{"formula": "Ba2Au3", "sg": "#63", "xc": "PBEsol", "cell volume per atom [Å³/atom]": 29.3}
{"formula": "In2PbF4", "sg": "#139", "case": "sheet, 4-layer-thick film", "xc": "vdW-DF3-opt1", "energy of cleavage [J/m^2]": 0.42}
{"formula": "ordered ZnSi0.25Ge0.75O3", "sg": "#2", "xc": "PBEsol", "mean high-frequency relative permittivity": 4.639, "long-wavelength refractive index n_∞ averaged over polarisation directions": 2.154}
{"formula": "MgZnSe2", "sg": "Cm", "xc": "r²SCAN+D3(BJ)", "calculated largest gap near E_F [eV]": 2.432, "calculated electronic gap between occupied and empty levels [eV]": 2.432}
{"formula": "CaZnTeO5", "sg": "#15", "xc": "HSE06", "formation energy from the elements [eV per atom]": -1.76}
{"formula": "Ca2HfPt4Ga3", "sg": "#115", "case": "neutral point defect Hf_Pt (site 2 of 3), 30-atom supercell", "xc": "r²SCAN", "mean outward relaxation of the nearest neighbours around the defect [angstrom]": 0.177, "displacement d_max of the most displaced host atom [angstrom]": 0.198}
{"formula": "YAu6Al", "sg": "C2/m", "xc": "r²SCAN", "lowest optical phonon frequency at Γ (imaginary shown as negative) [cm-1]": 48.14}
{"formula": "SrNi10Au2B6", "sg": "#1", "case": "short dopant–dopant distance", "xc": "HSE06", "DOS near E_F (about ±0.4 eV) [states/eV per atom]": 0.298}
{"formula": "Pb3CdS2Se2", "sg": "#166", "xc": "PBEsol", "reciprocal of the direction-averaged inverse hole effective mass [m₀]": 0.334, "shear modulus (VRH average) [GPa]": 24.14, "aggregate Young's modulus Y (VRH) [GPa]": 64.04, "elastic modulus C11 [GPa]": 87.95, "elastic modulus C12 [GPa]": 48.55}
{"formula": "Si4C3Ge", "sg": "#6", "case": "neutral point defect C_Si (next to 3 C and 1 Ge), 32-atom supercell, elemental reference states", "xc": "optB88-vdW", "remark": "doubtful: it includes the strain energy of another functional's geometry", "formation energy [eV]": 1.96}
{"formula": "Gd2CCl", "sg": "#166", "xc": "PBEsol", "magnetization M [Bohr magnetons per atom]": 3.55}
{"formula": "ZrSc2Pt3Zn3", "sg": "#38", "xc": "BEEF-vdW", "cell volume per atom [Å³/atom]": 17.9}